DFT results

compound, space group, theory, remark, ΔE_mix vs. Im3̄m K and Im3̄m Na [meV atom⁻¹]
cubic ordered K₀.₂₅Na₀.₇₅, Fm3̄m, GGA-PBE, doubtful, 8.035
cubic ordered K₀.₅Na₀.₅, Pm3̄m, GGA-PBE, doubtful, -3.501